In experiments on GeSe2 (phase not stated), the refractive index is 3.32 (at 589 nm, greatest principal value). Calculations on GeSe2 (I-42d, No. 122) with r2SCAN+D3(BJ) yield an onset of strong absorption (10 per μm) of 2.499 eV, a reflectance at 589 nm of 27.24 %, a refractive index at 589 nm of 3.183, an extinction coefficient at 589 nm of 0.002, a refractive index at 193 nm of 1.977 and an extinction coefficient at 193 nm of 1.849.
Calculations on Hf3Zr3PtPd (R-3, No. 148) (2 + 2 superlattice) with PET-OMat-S (machine-learned potential) yield a formation energy of -0.42 eV per atom.
With PET-MAD-S 1.6 (machine-learned potential), we obtain for In4HgSeTe2 (P2/m) a formation energy of -0.34 eV per atom.
Calculations on MnFeCoGa (I-4m2, No. 119) (3 + 3 superlattice) with PBEsol+DMFT yield a largest lasting moment of a d shell in the paramagnet of 3.271 μB and a largest instantaneous moment of a d shell of 3.498 μB.
Calculations on LaYCd6 (P4/mmm, No. 123) (1 + 1 superlattice) with r²SCAN yield a density of states within about 0.4 eV of the Fermi level of 0.327 states/eV per atom.
With r2SCAN+rVV10, we obtain for MnNiSe2 (P-4m2, No. 115) a formation energy of -0.25 eV per atom.
With HSE, we obtain for Mn3Co (Pmmn) a calculated band gap of 0.00 eV.
Calculations on Mg4La6GaSn (Cmmm, No. 65) (1 + 1 superlattice) with SevenNet-l3i5 (machine-learned potential) yield a volume of 30.5 Å³ per atom.
Calculations on ordered Ti0.75Hf0.25 (P63/mmc, No. 194) with AM05 (remark: doubtful: it includes the strain energy of another functional's geometry) yield a formation energy of 0.02 eV per atom.
With DFT-LDA, we obtain for AlSe (Fm-3m, No. 225) a bulk modulus of 73 GPa.
With PET-OMat-S (machine-learned potential), we obtain for MnWP2 (P63/mmc, No. 194) a volume of 13.6 Å³ per atom.
Calculations on VCoNiSi3 (R3m, No. 160) with r²SCAN yield a formation energy of -0.45 eV per atom.